HfO2(-111) (monoclinic, fluorinated, F coverage 18.3 nm⁻²), O atom (bonded to O) of intact adsorbed O3, coverage 0.76 per nm²; r²SCAN+rVV10 (remark: the surface is metastable, as it has a lower form); bonded O–O distance: 1.24 Å; vertical offset Δz from the highest non-H atom of the pre-adsorption surface: 0.9 Å
HfZrO4 (space group Pc), substitutional Ta impurity at the Hf site neighboring an O vacancy, polar orthorhombic phase, Hf and Zr in alternate (001) planes, charge 0, spin 1/2, on the O site with 2 Hf and 2 Zr at a mean 2.19 Å, about C1 symmetry, nucleus: Zr with 6 O at 2.07 to 2.21 Å, 3.32 Å from the atom with the most spin; r²SCAN on HSE06 geometries (remark: not checked against measurements); ⁹¹Zr quadrupole coupling constant CQ: -42.1 MHz
Si(111), with one H on each top Si atom, etch step (*Si)3Si(CH3) + HCl(g) → (*Si)2SiCl(CH3) + *SiH (HCl breaking the Si-Si back bond), 1.15 nm² cell; transition-state theory on r²SCAN+rVV10 (remark: this method missed its lab check on barriers; a lower path may exist); log₁₀[r(1 Torr, 25 °C)/s⁻¹] for reaction from the gas phase (r per free site): -24.9; log₁₀[r(1 Torr, 250 °C)/s⁻¹] for reaction from the gas phase (r per free site): -12.9; log₁₀[r(1 Torr, 600 °C)/s⁻¹] for reaction from the gas phase (r per free site): -6.4; log₁₀ of the surface reaction rate constant k (s⁻¹) from the adsorbed state at 25 °C: -18.2
low-density amorphous structure of InGaZnO4 at 5.53 grams per cubic centimetre, In atom (neighbours O at 2.09, 2.12, 2.13, 2.16 and 2.26 Å; H at 2.34 Å; nearest metal Ga at 3.02 Å; 2.34 Å from the defect) at an O vacancy holding one H (charge 0; as H on metal; the missing O was bonded to 2 In, 1 Ga and 1 Zn; nearest metals Ga at 1.8 Å, In at 2.0 Å, In at 2.5 Å, Zn at 2.6 Å and In at 3.2 Å); LAK on r²SCAN geometries (remark: a learned potential made the glass; this form is never the stable one in HSE06); Ns↑ − Ns↓ in the atom's PAW sphere: 0.002 electrons; p-electron spin moment of the atom within its PAW sphere: 0.002 electrons; net spin of d character in the atom's projector augmented-wave sphere: 0.002 electrons
cubic Y2O3 (space group Ia-3), substitutional Au impurity at the Y site, on the 24d site with 6 O neighbours at a mean 2.28 Å, with the pure elements as reservoirs; DFT-HSE06 (remark: a hybrid suits this metal reservoir poorly; not checked against measurements); energy of formation for net charge -4 with the electron chemical potential at the VBM: 26.37 eV
wurtzite AlN (space group P63mc), S on N's site next to Ti on Al's site, charge +1, spin 1/2, about Cs symmetry, nucleus: N with 3 Al at 1.88 to 1.91 Å and 1 Ti at 1.91 Å, 1.91 Å from the atom with the most spin; r²SCAN on HSE06 geometries (remark: in a test radical the isotropic part was over 25% off the all-electron value); a_iso(¹⁴N): -3.40 MHz; ¹⁴N dipolar HFCC A_dip (A∥ = A_iso + 2A_dip): 0.15 MHz
surface reaction CCH2CHCCCHCHC_ads → CH2CHCCCHCHC_ads + C_ads over Ir(100); r²SCAN+rVV10//rev-vdW-DF2 (remark: not checked against measurements); reaction energy with each species adsorbed separately: -0.39 eV
dissociation of adsorbed BH2OC(CH3)(CHC(CH3)(O)) into adsorbed BHOC(CH3)(CHC(CH3)(O)) and an adsorbed H atom on the (10-15) surface of Ru; harmonic transition-state theory on RPBE//rev-vdW-DF2 (remark: a lower, chelated state may have been missed); lg(k_fwd/s⁻¹) at 200 °C: 13.0; lg(k_fwd/s⁻¹) at 300 °C: 13.1; lg(k_fwd/s⁻¹) at 400 °C: 13.1
4H-SiC, substitutional B impurity at the C site neighboring a substitutional Sc impurity at the Si site, 4H polytype, charge -1, spin 1/2, on the hexagonal site of C and the quasi-cubic site of Si, about Cs symmetry, nucleus: Si with 3 C at 1.88 to 1.89 Å and 1 B at 1.91 Å, 1.91 Å from the atom with the most spin; DD-PBE0 on HSE06 geometries; net spin within the atom's Voronoi cell: 0.022 electrons
near-interfacial O_i defect in an a-Al2O3/a-InGaZn4O7 stack, 0.1 Å into the amorphous Al2O3 from interface 1, bonded to 2 O at charge +2, bonded to 2 Al + 3 Zn at charge -2; TASK (remark: one site in one model; one charge is only metastable; the glass itself may hold the carrier; the defect moves or rebonds away from this site; not converged with the cell's size; the same calculation in HSE06 missed its lab check); Et − Ev (0/-1), a-InGaZn4O7: -0.14 eV
amorphous In-Ga-Zn-O (In:Ga:Zn = 2:3:1), metal with a share of the trapped electrons at an O vacancy holding one H (charge -1; with two electrons trapped on metals); LAK ΔSCF on r²SCAN geometries (remark: not checked against measurements; a learned potential made the glass; without the cell's charged background, about 0.2 eV higher per unit of positive charge; some sites may ionize in a larger cell; some sites aren't minima in HSE06; some sites include a lasting rearrangement of the glass; most sites are probably less stable than at charge +1); Ga 2p core-level shift (CLS) averaged over 24 Ga sites and referenced to the mean Ga binding energy in the defect-free film: -0.60 eV; minimum Ga 2p core-level binding-energy shift over 24 Ga sites (relative to the Ga mean in the defect-free film): -1.01 eV; shift in Ga 2p core-electron binding energy (ΔCEBE) from the Ga average of the film without defects, maximum of 24 gallium sites: 0.02 eV; In 3d core-level shift (CLS) averaged over 26 In sites and referenced to the mean In binding energy in the defect-free film: -0.44 eV; minimum In 3d core-level binding-energy shift over 26 In sites (relative to the In mean in the defect-free film): -0.75 eV; shift in In 3d core-electron binding energy (ΔCEBE) from the In average of the film without defects, maximum of 26 indium sites: 0.22 eV
gas-phase reaction SiF4 + H2O2 → SiF3OOH + HF; transition-state theory with Eckart tunneling on ωB97M-V//ωB97X-D3(BJ) (remark: this method missed its lab check on rates); log10 per-collision reaction probability (HPL, 100 °C): -20.0; log10 per-collision reaction probability (HPL, 200 °C): -16.7; log10 per-collision reaction probability (HPL, 300 °C): -14.5; log10 per-collision reaction probability (HPL, 400 °C): -13.0